First-principles data

PbZn₄SeTe₄ (space group R3m) by HSE => calculated lowest direct bandgap 1.457 eV